First-principles data

When neutral antisite Ga on the Mn sublattice (GaMn) in MnGa$_{4}$ (#229) (30-atom cell) is calculated with SCAN, the electronic density of states near the Fermi level (within about 0.4 eV) is 0.371 states/eV per atom, the spin polarization near E$_{F}$ is 6.27 %, the total spin magnetic moment of the cell is 1.921 μB and the maximum site-projected spin moment is 1.851 μB. When a (0001)-oriented Ru$_{3}$Ga surface (#194) (8.7 Å film) is calculated with RPBE, the WF is 4.54 eV. We ran GFN1-xTB (tight binding) on In4AsP3 (P-43m) and found that its K$_{0}$ is 63 GPa. We ran PBEsol on TiNbN$_{2}$ (#123) and found that its electronic density of states near the Fermi level (within about 0.4 eV) is 0.459 states/eV per atom. When Ga3Al2Sb5 (Imm2) is calculated with HSE06@PBE, the calculated minimum direct band gap is 1.137 eV. Measurements on Al0.4Ga0.6Sb (alloy, F-43m) find a band gap of 1.16 eV (300 K, cast ingot, p-type 8.6e17 to 2.8e18 cm-3, optical). We ran HSEsol on a (100)-oriented La$_{4}$N$_{2}$Se$_{3}$ surface (#58) (7.2 Å film) and found that its CBM depth below vacuum is 3.52 eV. When Au substituting for Mg (AuMg) in MgCdSnSiO$_{6}$ (#146) (1 in 4) is calculated with MACE-MPA-0 (machine-learned potential), the energy of substitution is 7.24 eV. When InGa$_{2}$Al$_{2}$Sb$_{5}$ (#160) is calculated with PBEsol, the average volume per atom is 30.0 Å³/atom. When a neutral Al vacancy (VAl) in cubic AlP (32-atom cell) is calculated with LDA, the avg. 1NN radial relaxation around the defect (+ outward, − inward) is -0.113 Å and the maximum displacement of a host atom from its unrelaxed position is 0.113 Å. When a (110) film of In (about 13 Å thick, with W for the outermost In) is calculated with PBE, the electronic density of states near the Fermi level (within about 0.2 eV) is 1.130 states/eV per atom. We ran LDA on a (010)-oriented Ti$_{6}$C$_{5}$N surface (#12) (9.0 Å film) and found that its surface energy σ is 4.32 J/m^2. We ran HSE06@PBE on a free-standing 2D crystal of AlNbAs$_{2}$Br$_{2}$ (#6) (1 layer) (remark: doubtful) and found that its VBM depth below vacuum is 5.52 eV.